Computed values

Task: estimate the rev-vdW-DF2 result for the band of the B-O stretch of O bonded to B and Hf (mixed with the B-O stretch of O bonded to B and Si; one mode per cell) at the reacting site after the step B-O-H* + Hf(NMe2)4 → B-O-Hf(NMe2)3* + HNMe2 (earlier: BCl3 binds at O-H and loses Cl as HCl, then H2O replaces the grafted group's Cl with OH, releasing HCl (twice)) on α-cristobalite SiO₂(101) slab bearing 4.9 single silanols (≡Si-OH) per square nanometer of surface (lateral cell size 1.6 nm²) (remark: not checked against measurements; the product may have lower forms).
Answer: infrared intensity (per cell, field normal to the surface) 180 km/mol